Relaxed structures from a DFT study of the reaction O-Ti(OMe)3* + H2O → O-Ti(OH)(OMe)2* + MeOH (co-reactant's ligand exchange; following O-H* + Ti(OMe)4 → O-Ti(OMe)3* + MeOH; the grafted Ti is bonded to one O and one OH of the surface) on hydroxylated anatase TiO2(001), with 4.7 terminal OH per nm²

They can include metastable forms and reference structures, such as a clean host or a free molecule. Learned potentials proposed many of the starting structures, and made any amorphous part.

A slab (C3H20O81Ti37), relaxed in r2SCAN+rVV10 with the first 63 atoms held:
141
Lattice="11.3252 0 0 0 11.3252 0 0 0 30" pbc="T T F"
H 8.209 0.358 6
H 1.219 0.565 6.51
H 5.074 3.08 6.616
O 7.602 0.597 6.709
H 11.316 2.146 6.725
O 0.296 0.587 6.818
O 3.492 0.589 6.821
H 3.692 1.567 6.768
H 7.426 2.144 6.76
O 11.254 3.138 6.787
O 4.137 3.077 6.883
O 7.269 3.125 6.881
O 0.017 5.879 7.621
O 3.733 5.895 7.627
O 7.56 5.909 7.598
O 11.28 9.149 7.622
O 3.805 9.166 7.598
O 7.571 9.197 7.658
Ti 11.31 4.165 8.206
Ti 3.755 10.856 8.22
Ti 7.536 10.867 8.233
Ti 3.772 4.221 8.28
Ti 7.527 4.213 8.252
Ti 11.322 10.812 8.269
Ti -0.001 7.499 8.414
Ti 3.772 7.538 8.405
Ti 7.549 7.511 8.417
O 5.666 11.151 8.643
O 1.909 3.917 8.657
O 9.411 4.004 8.693
O 9.453 11.131 8.65
O 5.644 4.198 8.778
O 5.663 7.532 8.775
O 9.434 7.519 8.785
O 1.884 7.566 8.78
O 1.871 10.9 8.752
O 3.765 3.738 10.233
O 7.541 3.722 10.218
O 11.323 3.737 10.187
O 7.551 11.246 10.197
O 11.315 11.25 10.237
O 3.781 11.277 10.204
O 3.774 7.502 10.328
O 7.546 7.479 10.333
O 11.324 7.494 10.337
Ti 1.874 3.714 10.639
Ti 9.431 3.734 10.633
Ti 5.655 11.305 10.639
Ti 9.438 11.298 10.65
Ti 5.659 3.75 10.664
Ti 1.887 7.501 10.727
Ti 5.658 7.518 10.728
Ti 9.437 7.509 10.728
Ti 1.89 11.271 10.658
O 1.876 1.839 11.058
O 5.665 1.846 11.059
O 9.434 1.844 11.06
O 1.883 5.615 11.093
O 5.657 5.631 11.125
O 9.435 5.617 11.103
O 1.894 9.389 11.119
O 5.66 9.404 11.093
O 9.427 9.398 11.096
O 5.651 11.285 12.605
O 9.441 11.299 12.641
O 1.883 3.72 12.667
O 5.661 3.722 12.698
O 9.423 3.726 12.673
O 1.906 7.5 12.691
O 5.659 7.52 12.693
O 9.402 7.51 12.682
O 1.894 11.297 12.655
Ti 1.898 9.417 13.032
Ti 5.66 9.409 13.025
Ti 9.426 9.423 13.021
Ti 5.657 1.829 13.079
Ti 1.886 1.863 13.115
Ti 9.447 1.877 13.103
Ti 1.874 5.604 13.117
Ti 5.655 5.595 13.122
Ti 9.421 5.611 13.112
O -0.001 9.364 13.377
O 3.781 9.413 13.428
O 7.541 9.42 13.422
O 3.773 1.827 13.534
O 7.561 1.8 13.508
O 11.323 1.813 13.542
O 3.769 5.631 13.546
O 11.311 5.615 13.513
O 7.526 5.624 13.562
O 5.679 1.429 14.973
O 5.662 9.444 14.99
O 9.432 9.416 14.966
O 1.892 9.467 14.975
O 1.905 1.745 15.104
O 9.413 1.795 15.117
O 1.882 5.797 15.081
O 5.636 5.821 15.105
O 9.423 5.838 15.05
Ti 0 9.353 15.268
Ti 3.773 9.421 15.345
Ti 7.549 9.405 15.339
Ti 3.8 1.406 15.511
Ti 7.558 1.396 15.467
Ti 0.015 1.57 15.536
Ti 11.289 5.804 15.517
Ti 3.76 6.065 15.511
Ti 7.538 6.061 15.544
O 0.036 7.677 15.866
O 11.299 11.167 15.897
O 0.033 3.895 15.978
O 3.74 7.763 16.104
O 7.556 7.773 16.138
O 7.617 11.055 16.13
O 3.743 11.052 16.163
O 4.139 2.459 16.917
O 7.159 2.508 16.893
H 4.044 3.459 16.93
H 7.493 4.058 17.007
O 3.712 4.977 16.981
O 7.617 5.048 16.993
H 6.204 2.489 17.1
O 0.014 1.916 17.484
H 2.899 4.821 17.52
O 10.961 5.756 17.5
Ti 0.018 3.879 17.853
H 9.62 7.243 17.973
H 11.145 1.188 18.077
C 10.515 6.771 18.384
O 1.709 4.079 18.523
H 11.299 7.52 18.506
O 10.19 3.707 19.215
H 2.784 2.483 19.26
H 8.427 2.642 19.263
H 8.262 4.4 19.399
H 10.281 6.32 19.35
C 2.336 3.417 19.608
C 8.877 3.543 19.688
H 3.125 4.06 20.006
H 1.614 3.209 20.403
H 8.897 3.459 20.778

A slab (C3H22O82Ti37), relaxed in r2SCAN+rVV10 with the first 63 atoms held:
144
Lattice="11.3252 0 0 0 11.3252 0 0 0 30" pbc="T T F"
H 8.209 0.358 6
H 1.219 0.565 6.51
H 5.074 3.08 6.616
O 7.602 0.597 6.709
H 11.316 2.146 6.725
O 0.296 0.587 6.818
O 3.492 0.589 6.821
H 3.692 1.567 6.768
H 7.426 2.144 6.76
O 11.254 3.138 6.787
O 4.137 3.077 6.883
O 7.269 3.125 6.881
O 0.017 5.879 7.621
O 3.733 5.895 7.627
O 7.56 5.909 7.598
O 11.28 9.149 7.622
O 3.805 9.166 7.598
O 7.571 9.197 7.658
Ti 11.31 4.165 8.206
Ti 3.755 10.856 8.22
Ti 7.536 10.867 8.233
Ti 3.772 4.221 8.28
Ti 7.527 4.213 8.252
Ti 11.322 10.812 8.269
Ti -0.001 7.499 8.414
Ti 3.772 7.538 8.405
Ti 7.549 7.511 8.417
O 5.666 11.151 8.643
O 1.909 3.917 8.657
O 9.411 4.004 8.693
O 9.453 11.131 8.65
O 5.644 4.198 8.778
O 5.663 7.532 8.775
O 9.434 7.519 8.785
O 1.884 7.566 8.78
O 1.871 10.9 8.752
O 3.765 3.738 10.233
O 7.541 3.722 10.218
O 11.323 3.737 10.187
O 7.551 11.246 10.197
O 11.315 11.25 10.237
O 3.781 11.277 10.204
O 3.774 7.502 10.328
O 7.546 7.479 10.333
O 11.324 7.494 10.337
Ti 1.874 3.714 10.639
Ti 9.431 3.734 10.633
Ti 5.655 11.305 10.639
Ti 9.438 11.298 10.65
Ti 5.659 3.75 10.664
Ti 1.887 7.501 10.727
Ti 5.658 7.518 10.728
Ti 9.437 7.509 10.728
Ti 1.89 11.271 10.658
O 1.876 1.839 11.058
O 5.665 1.846 11.059
O 9.434 1.844 11.06
O 1.883 5.615 11.093
O 5.657 5.631 11.125
O 9.435 5.617 11.103
O 1.894 9.389 11.119
O 5.66 9.404 11.093
O 9.427 9.398 11.096
O 5.66 11.281 12.601
O 9.45 11.301 12.646
O 1.909 3.723 12.659
O 5.651 3.723 12.7
O 9.388 3.729 12.662
O 1.885 7.498 12.693
O 5.666 7.524 12.693
O 9.421 7.509 12.687
O 1.884 11.299 12.655
Ti 1.874 9.414 13.039
Ti 5.678 9.41 13.023
Ti 9.471 9.421 13.038
Ti 5.653 1.826 13.071
Ti 1.886 1.863 13.104
Ti 9.434 1.879 13.095
Ti 1.868 5.6 13.114
Ti 5.647 5.598 13.117
Ti 9.41 5.606 13.108
O 0.006 9.389 13.424
O 3.793 9.416 13.418
O 7.563 9.422 13.437
O 3.775 1.812 13.525
O 7.546 1.792 13.496
O 11.318 1.874 13.513
O 11.305 5.581 13.506
O 3.764 5.657 13.541
O 7.513 5.642 13.554
O 5.669 1.4 14.97
O 1.902 9.436 14.96
O 5.672 9.439 15.001
O 9.459 9.383 15.001
O 1.914 1.774 15.089
O 9.388 1.849 15.099
O 1.882 5.736 15.084
O 5.622 5.81 15.107
O 9.405 5.761 15.052
Ti 3.796 9.409 15.32
Ti 7.578 9.395 15.34
Ti 0.024 9.369 15.375
Ti 3.791 1.392 15.497
Ti 7.551 1.394 15.455
Ti 0.006 1.675 15.496
Ti 11.275 5.773 15.501
Ti 7.525 6.044 15.542
Ti 3.747 6.054 15.51
O 11.269 11.252 15.74
O 0.023 7.592 15.783
O 0.046 3.805 15.979
O 3.696 7.76 16.114
O 7.554 7.753 16.13
O 7.638 11.055 16.119
O 3.681 11.032 16.168
O 4.131 2.446 16.903
O 7.14 2.499 16.885
H 4.04 3.446 16.923
H 7.467 4.05 17.011
O 3.709 4.97 16.989
O 7.584 5.04 17.002
H 6.184 2.475 17.087
O 0.878 9.506 17.45
H 1.46 10.278 17.376
O 0.004 1.856 17.5
H 2.889 4.795 17.51
O 10.934 5.69 17.486
H 1.46 8.734 17.512
Ti 0.01 3.811 17.855
H 10.973 1.148 18.042
H 9.253 6.665 18.162
H 10.753 7.617 18.188
C 10.326 6.629 18.358
O 1.702 4.034 18.522
H 2.796 2.439 19.232
O 10.176 3.656 19.215
H 8.407 2.599 19.262
H 8.251 4.357 19.398
H 10.497 6.323 19.392
C 2.338 3.362 19.595
C 8.863 3.498 19.688
H 3.12 4.007 20.003
H 1.619 3.133 20.387
H 8.88 3.414 20.778

A slab (C3H22O82Ti37), relaxed in r2SCAN+rVV10 with the first 63 atoms held:
144
Lattice="11.3252 0 0 0 11.3252 0 0 0 30" pbc="T T F"
H 8.209 0.358 6
H 1.219 0.565 6.51
H 5.074 3.08 6.616
O 7.602 0.597 6.709
H 11.316 2.146 6.725
O 0.296 0.587 6.818
O 3.492 0.589 6.821
H 3.692 1.567 6.768
H 7.426 2.144 6.76
O 11.254 3.138 6.787
O 4.137 3.077 6.883
O 7.269 3.125 6.881
O 0.017 5.879 7.621
O 3.733 5.895 7.627
O 7.56 5.909 7.598
O 11.28 9.149 7.622
O 3.805 9.166 7.598
O 7.571 9.197 7.658
Ti 11.31 4.165 8.206
Ti 3.755 10.856 8.22
Ti 7.536 10.867 8.233
Ti 3.772 4.221 8.28
Ti 7.527 4.213 8.252
Ti 11.322 10.812 8.269
Ti -0.001 7.499 8.414
Ti 3.772 7.538 8.405
Ti 7.549 7.511 8.417
O 5.666 11.151 8.643
O 1.909 3.917 8.657
O 9.411 4.004 8.693
O 9.453 11.131 8.65
O 5.644 4.198 8.778
O 5.663 7.532 8.775
O 9.434 7.519 8.785
O 1.884 7.566 8.78
O 1.871 10.9 8.752
O 3.765 3.738 10.233
O 7.541 3.722 10.218
O 11.323 3.737 10.187
O 7.551 11.246 10.197
O 11.315 11.25 10.237
O 3.781 11.277 10.204
O 3.774 7.502 10.328
O 7.546 7.479 10.333
O 11.324 7.494 10.337
Ti 1.874 3.714 10.639
Ti 9.431 3.734 10.633
Ti 5.655 11.305 10.639
Ti 9.438 11.298 10.65
Ti 5.659 3.75 10.664
Ti 1.887 7.501 10.727
Ti 5.658 7.518 10.728
Ti 9.437 7.509 10.728
Ti 1.89 11.271 10.658
O 1.876 1.839 11.058
O 5.665 1.846 11.059
O 9.434 1.844 11.06
O 1.883 5.615 11.093
O 5.657 5.631 11.125
O 9.435 5.617 11.103
O 1.894 9.389 11.119
O 5.66 9.404 11.093
O 9.427 9.398 11.096
O 5.644 11.287 12.608
O 9.448 11.298 12.642
O 1.885 3.718 12.669
O 5.659 3.719 12.697
O 9.422 3.724 12.673
O 1.913 7.502 12.688
O 5.659 7.519 12.694
O 9.401 7.509 12.679
O 1.894 11.299 12.655
Ti 1.9 9.418 13.032
Ti 5.658 9.411 13.022
Ti 9.435 9.422 13.02
Ti 5.649 1.832 13.079
Ti 1.877 1.864 13.122
Ti 9.455 1.878 13.103
Ti 1.875 5.607 13.115
Ti 5.653 5.596 13.12
Ti 9.431 5.612 13.11
O 0.003 9.355 13.375
O 3.783 9.407 13.429
O 7.542 9.411 13.414
O 7.558 1.786 13.5
O 3.772 5.625 13.543
O 11.315 5.619 13.503
O 3.769 1.824 13.551
O 11.323 1.818 13.551
O 7.527 5.617 13.561
O 5.687 1.46 14.987
O 9.426 5.847 15.044
O 9.432 9.403 14.962
O 1.897 9.479 14.975
O 5.667 9.453 14.988
O 1.899 1.743 15.13
O 9.4 1.799 15.115
O 1.888 5.829 15.069
O 5.637 5.815 15.103
Ti 0.005 9.35 15.272
Ti 3.773 9.421 15.346
Ti 7.55 9.379 15.323
Ti 7.558 1.378 15.446
Ti 3.797 1.411 15.528
Ti 11.294 5.802 15.523
Ti 7.541 6.04 15.53
Ti 3.759 6.066 15.509
Ti 0.015 1.566 15.567
O 0.047 7.691 15.883
O 11.28 11.162 15.894
O 0.072 3.937 15.955
O 3.752 7.766 16.104
O 7.55 7.756 16.128
O 7.64 11.039 16.129
O 3.761 11.056 16.164
O 4.152 2.45 16.942
H 4.06 3.449 16.947
O 7.207 2.424 16.969
H 7.514 4.014 17.002
O 3.694 4.969 16.97
O 7.62 5 16.964
H 6.248 2.429 17.16
O 11.132 1.945 17.467
H 2.877 4.787 17.495
O 10.947 5.759 17.494
Ti 11.315 3.864 17.848
H 8.796 0.024 17.901
H 10.447 1.401 17.951
H 9.545 7.166 18.032
H 8.37 1.423 18.26
C 10.502 6.771 18.38
H 11.237 7.577 18.412
O 9.032 0.75 18.495
O 1.696 3.998 18.483
O 10.193 3.785 19.244
H 2.817 2.475 19.294
H 8.257 4.487 19.294
H 10.382 6.343 19.377
C 2.304 3.386 19.609
C 8.954 3.891 19.89
H 3.034 4.077 20.037
H 8.531 2.895 20.053
H 1.554 3.144 20.367
H 9.092 4.366 20.866

A slab (C3H22O82Ti37), relaxed in r2SCAN+rVV10 with the first 63 atoms held:
144
Lattice="11.3252 0 0 0 11.3252 0 0 0 30" pbc="T T F"
H 8.209 0.358 6
H 1.219 0.565 6.51
H 5.074 3.08 6.616
O 7.602 0.597 6.709
H 11.316 2.146 6.725
O 0.296 0.587 6.818
O 3.492 0.589 6.821
H 3.692 1.567 6.768
H 7.426 2.144 6.76
O 11.254 3.138 6.787
O 4.137 3.077 6.883
O 7.269 3.125 6.881
O 0.017 5.879 7.621
O 3.733 5.895 7.627
O 7.56 5.909 7.598
O 11.28 9.149 7.622
O 3.805 9.166 7.598
O 7.571 9.197 7.658
Ti 11.31 4.165 8.206
Ti 3.755 10.856 8.22
Ti 7.536 10.867 8.233
Ti 3.772 4.221 8.28
Ti 7.527 4.213 8.252
Ti 11.322 10.812 8.269
Ti -0.001 7.499 8.414
Ti 3.772 7.538 8.405
Ti 7.549 7.511 8.417
O 5.666 11.151 8.643
O 1.909 3.917 8.657
O 9.411 4.004 8.693
O 9.453 11.131 8.65
O 5.644 4.198 8.778
O 5.663 7.532 8.775
O 9.434 7.519 8.785
O 1.884 7.566 8.78
O 1.871 10.9 8.752
O 3.765 3.738 10.233
O 7.541 3.722 10.218
O 11.323 3.737 10.187
O 7.551 11.246 10.197
O 11.315 11.25 10.237
O 3.781 11.277 10.204
O 3.774 7.502 10.328
O 7.546 7.479 10.333
O 11.324 7.494 10.337
Ti 1.874 3.714 10.639
Ti 9.431 3.734 10.633
Ti 5.655 11.305 10.639
Ti 9.438 11.298 10.65
Ti 5.659 3.75 10.664
Ti 1.887 7.501 10.727
Ti 5.658 7.518 10.728
Ti 9.437 7.509 10.728
Ti 1.89 11.271 10.658
O 1.876 1.839 11.058
O 5.665 1.846 11.059
O 9.434 1.844 11.06
O 1.883 5.615 11.093
O 5.657 5.631 11.125
O 9.435 5.617 11.103
O 1.894 9.389 11.119
O 5.66 9.404 11.093
O 9.427 9.398 11.096
O 5.66 11.295 12.622
O 9.446 11.293 12.637
O 1.888 3.727 12.67
O 5.664 3.73 12.696
O 9.42 3.729 12.673
O 1.908 7.497 12.688
O 5.646 7.525 12.687
O 9.406 7.503 12.686
O 1.898 11.291 12.651
Ti 1.898 9.417 13.031
Ti 5.656 9.42 13.021
Ti 9.437 9.417 13.019
Ti 5.673 1.843 13.107
Ti 1.888 1.857 13.117
Ti 9.469 1.859 13.112
Ti 1.869 5.602 13.115
Ti 5.633 5.603 13.103
Ti 9.423 5.593 13.101
O 0.001 9.355 13.376
O 3.782 9.423 13.426
O 7.542 9.428 13.411
O 0.015 1.823 13.513
O 3.786 1.825 13.55
O 7.567 1.814 13.534
O 3.762 5.637 13.537
O 11.298 5.632 13.53
O 7.52 5.663 13.531
O 5.694 1.568 15.041
O 1.894 9.423 14.975
O 5.668 9.419 14.986
O 9.429 9.391 14.962
O 1.892 1.67 15.085
O 9.461 1.694 15.064
O 9.375 5.701 15.098
O 1.892 5.79 15.092
O 5.635 5.842 15.084
Ti 0.004 9.309 15.274
Ti 3.772 9.412 15.343
Ti 7.55 9.398 15.316
Ti 3.795 1.399 15.528
Ti 7.572 1.399 15.504
Ti 11.292 5.751 15.534
Ti 3.751 6.07 15.51
Ti 7.535 6.05 15.479
Ti 0.025 1.503 15.554
O 0.008 7.638 15.881
O 11.299 11.099 15.915
O 0.104 3.898 15.956
O 7.56 7.733 16.089
O 3.75 7.754 16.117
O 7.621 11.029 16.143
O 3.77 11.028 16.157
O 3.908 2.422 16.958
O 7.617 2.384 17.005
H 3.995 3.41 16.966
H 7.576 3.38 17.038
O 3.813 5.007 17.009
O 7.339 4.96 16.987
H 6.433 4.996 17.329
O 11.23 1.899 17.455
O 10.937 5.696 17.503
H 3.003 4.844 17.551
Ti 0.067 3.813 17.853
H 10.581 1.329 17.967
H 9.633 7.195 18.036
H 9.001 11.222 18.001
H 8.581 1.334 18.202
C 10.542 6.713 18.405
O 9.211 0.667 18.544
O 1.762 4.037 18.498
H 0.009 7.459 18.49
H 2.913 2.54 19.316
O 10.289 3.705 19.263
H 8.337 4.363 19.263
H 10.35 6.267 19.383
C 2.355 3.422 19.634
C 9.03 3.778 19.875
H 8.623 2.773 20.017
H 3.039 4.133 20.103
H 1.589 3.135 20.359
H 9.13 4.251 20.857

A slab (C3H22O82Ti37), relaxed in r2SCAN+rVV10 with the first 63 atoms held:
144
Lattice="11.3252 0 0 0 11.3252 0 0 0 30" pbc="T T F"
H 8.209 0.358 6
H 1.219 0.565 6.51
H 5.074 3.08 6.616
O 7.602 0.597 6.709
H 11.316 2.146 6.725
O 0.296 0.587 6.818
O 3.492 0.589 6.821
H 3.692 1.567 6.768
H 7.426 2.144 6.76
O 11.254 3.138 6.788
O 4.137 3.077 6.883
O 7.269 3.125 6.881
O 0.017 5.879 7.621
O 3.733 5.895 7.627
O 7.56 5.909 7.598
O 11.28 9.149 7.622
O 3.805 9.166 7.598
O 7.571 9.197 7.658
Ti 11.31 4.165 8.206
Ti 3.755 10.856 8.22
Ti 7.536 10.867 8.233
Ti 3.772 4.221 8.28
Ti 7.527 4.213 8.252
Ti 11.322 10.812 8.269
Ti -0.001 7.499 8.414
Ti 3.772 7.538 8.405
Ti 7.549 7.511 8.417
O 9.453 11.131 8.65
O 5.666 11.151 8.643
O 1.91 3.917 8.657
O 9.411 4.004 8.693
O 5.644 4.198 8.778
O 5.663 7.532 8.775
O 9.434 7.519 8.785
O 1.884 7.566 8.78
O 1.871 10.9 8.752
O 3.765 3.738 10.233
O 7.541 3.722 10.218
O 11.323 3.737 10.187
O 7.551 11.246 10.197
O 11.315 11.25 10.237
O 3.781 11.277 10.204
O 3.774 7.502 10.328
O 7.546 7.479 10.333
O 11.324 7.494 10.337
Ti 1.874 3.714 10.639
Ti 9.431 3.734 10.633
Ti 5.655 11.305 10.639
Ti 9.438 11.298 10.65
Ti 5.659 3.75 10.664
Ti 1.887 7.501 10.727
Ti 5.658 7.518 10.728
Ti 9.437 7.51 10.728
Ti 1.89 11.271 10.658
O 1.876 1.839 11.058
O 5.665 1.846 11.06
O 9.434 1.844 11.06
O 1.883 5.615 11.093
O 5.657 5.632 11.125
O 9.435 5.617 11.103
O 1.894 9.389 11.119
O 5.66 9.404 11.093
O 9.427 9.398 11.096
O 5.659 11.281 12.601
O 9.452 11.301 12.646
O 1.912 3.723 12.658
O 5.651 3.723 12.7
O 9.386 3.729 12.662
O 1.885 7.498 12.693
O 5.668 7.524 12.693
O 9.419 7.51 12.687
O 1.882 11.299 12.656
Ti 1.871 9.414 13.04
Ti 5.676 9.41 13.024
Ti 9.47 9.422 13.038
Ti 5.653 1.826 13.071
Ti 1.886 1.863 13.104
Ti 9.436 1.879 13.095
Ti 1.872 5.6 13.112
Ti 5.65 5.597 13.117
Ti 9.406 5.607 13.107
O 0.004 9.386 13.424
O 3.791 9.416 13.419
O 7.562 9.426 13.437
O 3.775 1.812 13.524
O 7.546 1.791 13.496
O 11.318 1.875 13.513
O 11.306 5.578 13.503
O 3.766 5.658 13.541
O 7.513 5.641 13.556
O 5.668 1.398 14.969
O 9.406 5.767 15.048
O 1.901 9.438 14.962
O 5.671 9.439 15.001
O 9.458 9.382 15.002
O 1.914 1.776 15.089
O 9.388 1.851 15.099
O 1.884 5.734 15.082
O 5.624 5.807 15.111
Ti 3.793 9.409 15.32
Ti 7.575 9.399 15.339
Ti 0.02 9.361 15.377
Ti 3.79 1.393 15.497
Ti 7.551 1.396 15.453
Ti 0.006 1.671 15.497
Ti 11.279 5.763 15.49
Ti 7.529 6.045 15.548
Ti 3.751 6.054 15.51
O 11.27 11.253 15.739
O 0.029 7.588 15.78
O 0.043 3.812 15.978
O 3.697 7.758 16.111
O 7.556 7.756 16.132
O 7.639 11.056 16.12
O 3.681 11.032 16.168
O 4.131 2.449 16.901
O 7.137 2.505 16.878
H 4.035 3.448 16.924
H 7.473 4.055 17.011
O 3.704 4.971 16.991
O 7.595 5.045 17.009
H 6.18 2.483 17.078
H 1.45 10.25 17.387
O 0.003 1.866 17.499
H 2.881 4.802 17.508
O 10.911 5.693 17.479
H 1.398 8.707 17.524
O 0.844 9.497 17.454
H 9.676 7.317 17.753
Ti 11.319 3.824 17.856
H 10.987 1.153 18.044
C 10.349 6.678 18.327
O 1.682 4.055 18.53
H 11.142 7.289 18.767
H 9.791 6.185 19.124
H 2.752 2.431 19.216
H 8.498 2.416 19.223
O 10.155 3.642 19.21
H 8.168 4.147 19.377
C 2.33 3.369 19.587
C 8.859 3.35 19.664
H 3.144 3.992 19.966
H 1.629 3.164 20.401
H 8.872 3.255 20.754

A slab (C2H18O81Ti37), relaxed in r2SCAN+rVV10 with the first 63 atoms held:
138
Lattice="11.3252 0 0 0 11.3252 0 0 0 30" pbc="T T F"
H 8.209 0.358 6
H 1.219 0.565 6.51
H 5.074 3.08 6.616
O 7.602 0.597 6.709
H 11.316 2.146 6.725
O 0.296 0.587 6.818
O 3.492 0.589 6.821
H 3.692 1.567 6.768
H 7.426 2.144 6.76
O 11.254 3.138 6.787
O 4.137 3.077 6.883
O 7.269 3.125 6.881
O 0.017 5.879 7.621
O 3.733 5.895 7.627
O 7.56 5.909 7.598
O 11.28 9.149 7.622
O 3.805 9.166 7.598
O 7.571 9.197 7.658
Ti 11.31 4.165 8.206
Ti 3.755 10.856 8.22
Ti 7.536 10.867 8.233
Ti 3.772 4.221 8.28
Ti 7.527 4.213 8.252
Ti 11.322 10.812 8.269
Ti -0.001 7.499 8.414
Ti 3.772 7.538 8.405
Ti 7.549 7.511 8.417
O 5.666 11.151 8.643
O 1.909 3.917 8.657
O 9.411 4.004 8.693
O 9.453 11.131 8.65
O 5.644 4.198 8.778
O 5.663 7.532 8.775
O 9.434 7.519 8.785
O 1.884 7.566 8.78
O 1.871 10.9 8.752
O 3.765 3.738 10.233
O 7.541 3.722 10.218
O 11.323 3.737 10.187
O 7.551 11.246 10.197
O 11.315 11.25 10.237
O 3.781 11.277 10.204
O 3.774 7.502 10.328
O 7.546 7.479 10.333
O 11.324 7.494 10.337
Ti 1.874 3.714 10.639
Ti 9.431 3.734 10.633
Ti 5.655 11.305 10.639
Ti 9.438 11.298 10.65
Ti 5.659 3.75 10.664
Ti 1.887 7.501 10.727
Ti 5.658 7.518 10.728
Ti 9.437 7.509 10.728
Ti 1.89 11.271 10.658
O 1.876 1.839 11.058
O 5.665 1.846 11.059
O 9.434 1.844 11.06
O 1.883 5.615 11.093
O 5.657 5.631 11.125
O 9.435 5.617 11.103
O 1.894 9.389 11.119
O 5.66 9.404 11.093
O 9.427 9.398 11.096
O 5.647 11.289 12.615
O 9.431 11.298 12.637
O 1.889 3.718 12.666
O 5.661 3.723 12.698
O 9.421 3.725 12.673
O 1.907 7.5 12.691
O 5.66 7.522 12.69
O 9.411 7.507 12.686
O 1.883 11.294 12.654
Ti 1.889 9.414 13.03
Ti 5.655 9.413 13.023
Ti 9.419 9.423 13.019
Ti 5.651 1.838 13.086
Ti 1.87 1.86 13.114
Ti 9.434 1.875 13.098
Ti 1.886 5.6 13.113
Ti 5.669 5.601 13.12
Ti 9.441 5.609 13.121
O 3.775 9.412 13.425
O 7.534 9.408 13.417
O 11.317 9.363 13.374
O 3.761 1.81 13.537
O 7.548 1.79 13.511
O 11.309 1.81 13.534
O 0.006 5.607 13.517
O 3.783 5.634 13.538
O 7.544 5.626 13.563
O 5.664 1.537 15.009
O 5.654 9.447 14.988
O 9.423 9.444 14.961
O 1.883 9.457 14.976
O 1.884 1.757 15.101
O 9.399 1.789 15.108
O 1.906 5.781 15.079
O 9.447 5.809 15.069
O 5.652 5.853 15.09
Ti 3.766 9.43 15.336
Ti 7.543 9.407 15.334
Ti 11.314 9.351 15.263
Ti 3.775 1.425 15.51
Ti 7.549 1.41 15.481
Ti 11.311 1.568 15.534
Ti 0 5.789 15.534
Ti 3.782 6.086 15.502
Ti 7.56 6.064 15.542
O 11.318 7.668 15.847
O 11.297 11.162 15.888
O 11.312 3.866 15.993
O 3.732 7.779 16.104
O 7.567 7.781 16.128
O 3.734 11.073 16.142
O 7.58 11.068 16.117
H 4.081 3.465 16.915
O 4.006 2.468 16.965
O 7.241 2.495 16.956
H 7.52 4.059 17.026
O 3.801 5.02 16.985
O 7.598 5.052 16.985
H 6.319 2.443 17.258
O 11.287 1.883 17.48
O 0.143 5.758 17.527
H 3.029 4.883 17.576
Ti 0.193 3.825 17.856
H 11.218 1.145 18.089
H 2.515 3.017 18.149
H 1.091 7.396 18.336
H 10.636 7.431 18.394
O 1.921 3.722 18.464
C 0.192 6.795 18.494
O 10.397 3.872 19.249
H 8.475 3.137 19.316
H 8.615 4.901 19.36
H 0.216 6.352 19.491
C 9.07 3.969 19.703
H 9.066 3.938 20.796
